Calculations on MgGeTeO6 [#102] with r²SCAN+U+rVV10 yield a V/N of 10.2 Å³ per atom.

With r²SCAN+rVV10, we obtain for Hf2O3(CO2)3(CO3) [#14] a formation energy from the elements of -2.13 eV/atom.

Calculations on ZnSnSiO5 [#2] with PET-MAD, harmonic, on a structure that the potential relaxed and DFT didn't yield a wavenumber of the lowest-lying q = 0 optical phonon computed with an ML potential (negative for an unstable mode) of 91 cm⁻¹, an ω_max(Γ) (MLIP, no LO-TO splitting) of 1014 cm⁻¹, a phonon ω_min over cell-doubling q (ML potential, < 0 if imaginary) of 61 cm⁻¹, a wavenumber of the largest imaginary mode from a machine-learned force field (written as negative, 0 if absent) of 0 cm⁻¹, a maximum phonon frequency (machine-learning potential) of 1070 cm⁻¹ and a mean phonon frequency ⟨ω⟩ (MLIP) of 428 cm⁻¹.

Calculations on ThMgFe8B2 [#191] with r²SCAN yield a G of 71 GPa and a Young's modulus of 181 GPa.